Al4B2Mo3 (C2) was studied in DFT (r2SCAN), where its magnetization M equals 0.00 μB/atom.
Within r2SCAN+rVV10, BClGeN2 (P1) is found to have a magnetization M of 0.00 μB/atom.
Within DFT (r2SCAN), Co3Nb5 (P4/mmm) is found to have a magnetization M of 0.58 μB/atom.
Li20N9Ni6 (P-62m) was studied in DFT (r2SCAN) (remark: the magnetic order is undecided), where its magnetization M equals 0.00 μB/atom.
Within r2SCAN+U, B2CoLuO6 (P-1) is found to have a magnetization M of 0.00 μB/atom.
Within r2SCAN+rVV10, As5Ge2PtSc (P1) is found to have a magnetization M of 0.00 μB/atom.
Within DFT (r2SCAN), Nb3NiSi2 (P21/m) is found to have a magnetization M of 0.00 μB/atom.
disodium cyanamide (C2/m) was studied in DFT (r2SCAN), where its magnetization M equals 0.00 μB/atom.